Calculated properties

At the transition-state theory on rev-vdW-DF2//r²SCAN+rVV10 level, the reaction Zn-O-H* + Sn(NMe2)4 → Zn-O-Sn(NMe2)3* + HNMe2 (next cycle's ligand exchange; following O-H* + ZnMe2 → O-ZnMe* + CH4 and then O-ZnMe* + H2O → O-Zn(OH)* + CH4; the grafted Zn is bonded to one O and one OH of the surface) on hydroxylated α-cristobalite SiO₂(101) (single silanols, 4.9 OH/nm²) (simulation cell of area 1.63 nm²) (remark: r2SCAN+rVV10 missed its lab check on barriers; the barrier may be largely the molecule's release from another site; the products lie above the transition state) shows a decadic logarithm of the unimolecular rate constant (s⁻¹) for reaction of the adsorbed complex at 100 °C of 8.5, a decadic logarithm of the unimolecular rate constant (s⁻¹) for reaction of the adsorbed complex at 200 °C of 9.3, a decadic logarithm of the unimolecular rate constant (s⁻¹) for reaction of the adsorbed complex at 300 °C of 9.8 and a decadic logarithm of the unimolecular rate constant (s⁻¹) for reaction of the adsorbed complex at 400 °C of 10.2.